DFT results

r²SCAN molecular dynamics predicts that the recoil ejection of H from the surface of initially bare Cu(111), then modified (added H: 27.3 per nm²) (kick along the outward normal to the H atom, which has 3 H-Cu bonds to the surface and is outermost, 0.66 nm² cell at 0 K, one trajectory after a recoil of 2.684 eV) (remark: may be off, as the trajectory didn't conserve energy well) has a kinetic energy of the H along the normal (at 2.45 fs) of 2.16 eV, a kinetic energy of the H along the normal (at 5.42 fs) of 1.16 eV, a kinetic energy of the H along the normal (at 9.63 fs) of 0.54 eV, a kinetic energy of the H along the normal (at 15.15 fs) of 0.32 eV and a kinetic energy of the H along the normal (at 21.57 fs) of 0.23 eV.
r²SCAN molecular dynamics predicts that the recoil ejection of H from the surface of GaAs(110), with one OH on each top Ga and one H on each top As (kick along the outward normal to the H atom, which has 1 H-O bond to the surface and is outermost, 1.35 nm² cell at 0 K, one trajectory after a recoil of 6.189 eV) has a kinetic energy of the H along the normal (at 1.63 fs) of 4.53 eV, a kinetic energy of the H along the normal (at 3.69 fs) of 1.97 eV, a kinetic energy of the H along the normal (at 7.06 fs) of 0.66 eV, a kinetic energy of the H along the normal (at 12.51 fs) of 0.30 eV and a kinetic energy of the H along the normal (at 19.84 fs) of 0.22 eV.